* acid hydrolysis of the Sn–O bond in the SnO2 cluster model Sn(OH)2F-OSn(OH)3 by aqueous H3O⁺, 1 M etchant, +3 explicit H2O, hydrolytic cleavage: ωB97M-V/SMD//B3LYP-D4 (remark: this method missed its lab check; the metal has fewer neighbors than in many solids, so may react far more easily than its film; the metal may hold too few waters; ωB97M-V's barriers on metals are below measured ones; forms with a further bridge, which can be much lower, were left out) in vacuo electronic energy contribution to the free energy of activation at 25 °C 49.2 kJ/mol, continuum solvation contribution to the Gibbs energy of activation at 25 °C -3.9 kJ/mol, contribution of the zero-point energy change to the free energy of activation at 25 °C -1.4 kJ/mol, finite-temperature enthalpy correction to the Gibbs free energy barrier (without ZPVE) at 25 °C -2.2 kJ/mol, -TΔS term in the Gibbs free energy barrier at 25 °C 3.9 kJ/mol
* amorphous In-Zn oxide (In:Zn = 1:1), O atom (bonded to 4 In; 2.66 Å from the defect) at an O vacancy holding one H (charge +1; as H on metal; the missing O was bonded to 4 In; nearest metals In at 2.1 Å, In at 2.1 Å, In at 2.4 Å, In at 2.5 Å and In at 3.6 Å): LAK on r2SCAN geometries (remark: such values missed their lab check; a learned potential made the glass) ¹⁷O QCC (C_Q) 2.01 MHz
* Si-O scission by H3PO4 (aqueous, HSQ cluster model SiH3-OSiH3), extra explicit H2O: 3, etchant: 1 mol/L, pathway: direct, no adduct: PBE0-D3(BJ)/SMD//B3LYP-D4 (remark: this method missed its lab check; the change with temperature is unreliable; a lower path may exist) log10 of the Eyring rate constant per bond (s⁻¹) at 80 °C and 1 M etchant 3.1, log10 of the Eyring rate constant per bond (s⁻¹) at 160 °C and 1 M etchant 3.2
* the reaction MoH2Cp2* → MoH2(cyclo[CCHCHCHCH])(Cp)* + H* on Mo(110) precovered with 11.4 H per nm², 1.75 nm² cell: harmonic transition-state theory on rev-vdW-DF2 (remark: this method missed its lab check on clean surfaces' barriers; the barrier may be far too high, as the path may not begin at the reactant's lowest pose; may be too fast, as any rise to the separated fragments isn't counted) log10 of the reactive sticking probability at 300 °C, assuming no blocking by the layer 0.0
* scission of surface-bound CHOH into surface-bound CH and OH on the Ni/Si termination of NiSi(111): RPBE//rev-vdW-DF2 transition-state energy relative to the adsorbed reactant 0.09 eV
* a-InGaZnO4 at a low density of 5.53 g/cm³, Ga atom (bonded to 4 O; 3.28 Å from the defect) at an O vacancy holding two H (charge +2; as one H on metal and a hydroxyl; the missing O was bonded to 1 In, 1 Ga and 1 Zn; nearest metals Zn at 1.9 Å, In at 2.1 Å, Ga at 2.7 Å, Zn at 3.4 Å and Zn at 3.4 Å): DFT (r2SCAN) (remark: such values missed their lab check; a learned potential made the glass) ⁷¹Ga C_Q 16.3 MHz, electric field gradient asymmetry parameter 0.87
* β-Si3N4(0001) with a NH2 coverage of 6.0 nm⁻² and a NH coverage of 6.0 nm⁻², etch step (*N)2(*NH)Si(NH2) + H2O(g) → (*N)2Si(NH2)(OH)···*NH2 (H2O adding across the Si-N back bond (to *NH)), in-plane supercell area: 1.50 nm2: HSE06-D3(BJ)//r2SCAN+rVV10 (remark: r2SCAN+rVV10 missed its lab check on barriers) energy barrier from the adsorbed state 1.97 eV, ΔETS (relative to the separated reactants) 1.57 eV, reverse reaction barrier 0.56 eV
* c-[C(C)CCHCHCH]* → CCHCHCHCC* on Ir(111): harmonic transition-state theory on rev-vdW-DF2 (remark: this method missed its lab check on barriers) log₁₀ of the forward rate constant kf (s⁻¹) at 200 °C 4.1, log₁₀ of the forward rate constant kf (s⁻¹) at 300 °C 5.8, log₁₀ of the forward rate constant kf (s⁻¹) at 400 °C 7.0, log10 of the reverse rate constant in s⁻¹ at 300 °C 2.8
* hydroxylated wz-ZnO(0001) (5.6 μ-OH nm⁻²), surface O atom (bonded to H and 2 Zn; accepting an H bond from O; 0.1 Å above the adsorbate-free surface's top heavy atom) beside the adsorbed product of the step O-H* + Zr(NMe2)4 → O-Zr(NMe2)3* + HNMe2, θ = 0.92 nm⁻²: r2SCAN on r2SCAN+rVV10 geometries (remark: the slab has an unscreened polarization field; the product may have lower forms) ground-state q_Bader(O) -1.27 e, Bader charge on O in the core-hole state, including the charge of the hole -0.83 e
* gaseous Si(SiCl3), name: (trichlorosilyl)silicon: ωB97X-D3(BJ) zero point energy (ZPE) 0.174 eV, minimum harmonic frequency ω_min 105 cm⁻¹, highest normal-mode frequency (harmonic) 635 cm⁻¹
* gas-phase reaction PH2(OH) → PH + H2O: transition-state theory on PBE0-D3(BJ) (remark: not checked against measurements; the products need a change of spin) log10 k_uni (s⁻¹) in the high-pressure limit at 200 °C -16.0, log10 k_uni (s⁻¹) in the high-pressure limit at 300 °C -10.8, log10 k_uni (s⁻¹) in the high-pressure limit at 400 °C -7.2
* low quartz (SiO2), complex formed by substitutional Ge on the Si site and substitutional Al on the Si site, charge 0, spin 1/2, about C1 symmetry, nucleus: Ge with 4 O at 1.71 to 1.80 Å, part of the defect, 1.8 Å from the atom with the most spin: hybrid DFT (HSE06) (remark: HSE06, which gave the structure, may spread the hole too far; the isotropic part lacks core polarization) principal HFCC A(⁷³Ge), smallest in magnitude 15.2 MHz, germanium-73 hyperfine tensor eigenvalue with the middle absolute value 15.5 MHz, largest-magnitude principal value of the ⁷³Ge hyperfine tensor 16.3 MHz
* the (101) surface of anatase (I41/amd) TiO2, bare, lowest termination found: r2SCAN+rVV10 (remark: not checked against measurements) surface energy 0.86 J/m²
* the gas-phase dissociation GeMeF3 → GeMeF2 + F: PBE0-D3(BJ)//ωB97X-D3(BJ) (remark: not checked against measurements) bond dissociation energy D_0 5.35 eV
* SiH3Cl adsorbed on the Si-terminated (112) surface of tetragonal WSi2: detailed balance with unit sticking on r2SCAN+rVV10//rev-vdW-DF2 (remark: the same calculation in rev-vdW-DF2 missed its lab check on binding energies) log10 of the thermal desorption rate constant k_des in s⁻¹ at 200 °C 11.8, log10 of the thermal desorption rate constant k_des in s⁻¹ at 300 °C 12.2, log10 of the thermal desorption rate constant k_des in s⁻¹ at 400 °C 12.5
* gaseous Ti(NEtMe), name: (ethylmethylamido)titanium: ωB97X-D3(BJ) (remark: a ground state's spin is unsure) Hirshfeld charge on Ti 0.18 e, net Hirshfeld charge on the ethylmethylamide ligand -0.18 e, Hirshfeld ρs(Ti) 2.91, Hirshfeld spin population on the NEtMe ligand 0.09
* amorphous In-Ga-Zn oxide (In:Ga:Zn = 2:1:1), O atom (bonded to 2 In, 1 Ga and 1 Zn; 2.92 Å from the defect) at interstitial H (charge -1; as H on metal; nearest metals Ga at 1.8 Å, In at 2.0 Å, Zn at 2.5 Å, In at 3.1 Å and Ga at 3.2 Å): DFT (r2SCAN) (remark: such values missed their lab check; a learned potential made the glass; usually not the lowest form at this charge) ¹⁷O QCC (C_Q) 3.17 MHz, electric field gradient asymmetry parameter 0.58
* Rh [Fm-3m, #225], freestanding 0.66-nm-thick (111)-oriented thin film, 3 atomic planes, ordered array of 8 O adatoms per nm² on the upper surface, at 300 K, current flow in the [10-1] direction: DFT (r2SCAN) (remark: not checked against measurements; magnetic here, unlike the bulk, perhaps spuriously; functionals differ widely on its moments) ballistic conductance per unit width G/W 11.4 G₀/nm, ballistic conductance per unit area 1.34 ×10¹⁵ S/m², ballistic conductance per unit area relative to bulk 0.579, conductivity normalised by its bulk value at the same constant τ 0.356, G↑/(G↑ + G↓) in the ballistic limit (↑ = majority spin) 46 %, ballistic conductance normalised by that of the bare film for the same transport direction 0.644
* Nb5Te4 [I4/m, #87], after r2SCAN structural relaxation: r2SCAN + spin-orbit coupling + Boltzmann transport with a constant relaxation time (remark: the same calculation in r2SCAN missed its lab check on Hall coefficients for a constant mean free path; the mean Hall coefficient's sign depends on the scattering that is assumed) ordinary low-field Hall coefficient RH for B ∥ a at 295 K (negative for electrons) -1.00 ×10⁻¹⁰ m³/C, ordinary Hall coefficient R0 in the low-field limit (T = 295 K, H ∥ c, negative for electrons) -5.65 ×10⁻¹⁰ m³/C, ordinary RH at 295 K (low-field limit, directional average, negative if electron-like) -2.56 ×10⁻¹⁰ m³/C
* Ag3 cluster on defective freestanding 1L-MoS2, with 1 of every 16 top-face S atoms missing, lowest-lying isomer found, unreacted with the support: r2SCAN+rVV10 (remark: this method missed its lab check) E_f/atom, referenced to the bulk metal 0.98 eV, cluster binding energy per atom with respect to atoms in vacuum (> 0 if bound) 2.19 eV
* Pca2₁ ZrO2 with Lu on 6.25% and Ta on 6.25% of the cation sites, no applied stress, one SQS realization with cell contents Zr28Lu2Ta2O64: DFT (r2SCAN) εr^S (static, mean) 25.9, static dielectric tensor component ε11 at fixed strain, with 1 along the long axis a 22.0, static relative permittivity εr along the b axis at constant strain 28.3, clamped static relative permittivity along the polar axis c 27.5
* an isolated pair of neutral Ni and Rb atoms, lowest electronic state found, relative to the separate atoms: scalar-relativistic MP2 (remark: not checked against measurements; less sure, as one determinant describes the pair poorly) E_int at R = 1.8 Å 2.525 eV, E_int at R = 2 Å 0.911 eV
* pair of bare Cu(111) and, as its reference, amorphous Al2O3 with 7.2 OH/nm², initial uptake of HfI4 with no inhibitor, partial pressure of the precursor: 10 Pa: transition-state theory on rev-vdW-DF2//r2SCAN+rVV10 (no better than guessing on published processes) (remark: this method missed its lab check on sticking probabilities; first steps on ideal surfaces, not a film's selectivity; one patch of a glass that a learned potential made; the slab has a lower form; this approach missed its lab check on selectivity; uptake on Al2O3 may be too high; uptake on Cu(111) may be too high) log10[uptake rate on Cu(111) / uptake rate on Al2O3] at 150 °C 0.0, log10[uptake rate on Cu(111) / uptake rate on Al2O3] at 250 °C 0.0, log10[uptake rate on Cu(111) / uptake rate on Al2O3] at 350 °C -0.9
* vacant O site in amorphous In–Ga oxide (In:Ga = 3:1), structure 8, 180 atoms per cell: HISS + transition-state theory with r2SCAN prefactors (remark: a learned potential made the glass; not checked against measurements; the highest saddle's energy is only estimated; corrected for the glass's own relaxation) log10 of the defect diffusion coefficient in cm²/s for charge state +2 at 100 °C -25.5, log10 of the defect diffusion coefficient in cm²/s for charge state +2 at 200 °C -20.0, log10 of the defect diffusion coefficient in cm²/s for charge state +2 at 300 °C -16.5, log10 of the defect diffusion coefficient in cm²/s for charge state +2 at 400 °C -14.0
* MgO [Fm-3m, #225], substitutional As on the O site, uncharged, spin magnetic moment 1 μB: DFT (r2SCAN) distance of the arsenic atom from its nominal lattice position 0.00 angstrom
* an isolated pair of neutral Br and Re atoms, lowest electronic state found, classical scattering by the repulsive part of the potential, by centre-of-mass energy: scalar-relativistic r2SCAN (remark: not checked against measurements) momentum-transport cross section for collisions at 100 eV 4.88 Å², momentum-transport cross section for collisions at 300 eV 3.16 Å², momentum-transport cross section for collisions at 1000 eV 1.78 Å², momentum-transport cross section for collisions at 3000 eV 0.989 Å²
* wurtzite GaN with Mg on 25% of the cation sites and Hf on 25% of the cation sites, stress-free, one quasi-random Ga24Mg12Hf12N48 cell: r2SCAN+rVV10 mean BEC of Ga perpendicular to c 2.72 e, average cc component of the Born effective charge tensor of Ga 2.82 e, mean BEC of Mg perpendicular to c 1.91 e, average cc component of the Born effective charge tensor of Mg 2.03 e, mean BEC of Hf perpendicular to c 3.49 e, average cc component of the Born effective charge tensor of Hf 4.00 e
* fluorinated α-phase Al2O3(0001) with 15.3 F per square nanometre, reaction Al* + 3 F* + HCl(g) → Al vacancy + AlF2Cl(g) + HF(g) at a top Al atom (originally bonded to 3 O and 3 F), in-plane supercell area: 1.37 nm2: ωB97M-V//r2SCAN+rVV10 (remark: r2SCAN+rVV10 missed its lab check on which materials etch) ΔE_rxn per atom removed (overall reaction) 4.88 eV
* Ta(HCl)(NH2)Cl2* decomposition to Ta(NH2)Cl2* and HCl* over the N-terminated (10-11) facet of epsilon-TaN: r2SCAN+rVV10//rev-vdW-DF2 (remark: the same calculation in rev-vdW-DF2 missed its lab check; a reactant or product has no intact minimum) transition-state energy relative to the adsorbed reactant 0.17 eV
* Si(110) with adsorbed H covering the rest of the surface, loss peak (mostly the Si-H stretch of SiH bonded to three Si; the higher in wavenumber of 2 such) in the infrared difference spectrum (after less before, reacting groups only, field normal to the surface, 20 cm-1 line width) of the step SiH2CH3* → SiH* + CH4(g) (at two bonded surface atoms (Si-SiH2CH3 and Si-H)), slab model with a cell area of 1.3 nm²: r2SCAN+rVV10 (remark: the product may have lower forms) harmonic frequency 2171 cm⁻¹
* Ag [Fm-3m, #225], freestanding 0.62-nm-thick (100)-oriented thin film, 3 ML thick: PBEsol on rescaled r2SCAN geometries (remark: not checked against measurements) energy per atom relative to the bulk crystal at 0 K 0.383 eV atom⁻¹, excess energy normalized by the nominal surface area at 0 K 1.12 J/m2
* Ag on free-standing pristine 1L 1H-MoS2 under +4% biaxial strain (tensile), transition state for permeation through the layer: r2SCAN+rVV10 out-of-plane distance from the center plane of the sheet 0.00 angstrom, electrons lost by Ag according to Bader charge analysis 0.24 e, Hirshfeld spin population of Ag, N↑ − N↓ 0.03 μ_B, total magnetic moment 1 μ_B, distance of closest approach between Ag and S atoms 2.43 angstrom, distance of closest approach between Ag and Mo atoms 2.56 angstrom